{"compound": "RuY2Ca", "space_group": "P4/mmm, No. 123", "method": "PBEsol", "lowest optical phonon at the zone centre (negative if imaginary) [cm⁻¹]": 71.17, "resistivity from phonons at 300 K (in the basal plane) [μΩ cm]": 19.38, "resistivity from phonons at 300 K (along c) [μΩ cm]": 13.86, "electron-phonon coupling constant λ": 0.128, "electrons' mean free path at 300 K [nm]": 14.10}
{"compound": "AlPt3", "space_group": "P-6m2, No. 187", "system": "constrained to the Au3Al lattice", "method": "r2SCAN-L", "density of states within about 0.2 eV of the Fermi level [states/eV per atom]": 0.580}
{"compound": "Mg3BeSe2Te2", "space_group": "Pmm2, No. 25", "method": "PET-OMat-S+D3(BJ) (machine-learned potential)", "bulk modulus [GPa]": 48}
{"compound": "B2 CuPd", "space_group": "Pm-3m, No. 221", "system": "-1% (111) biaxial strain", "method": "r²SCAN", "remark": "without LO-TO splitting", "highest zone-center phonon [cm⁻¹]": 225}